| compound | symmetry | theory | hole effective mass mh* harmonically averaged over directions [m0] |
|---|---|---|---|
| Cd4SeTe3 | P3m1 | PW91 | 0.135 |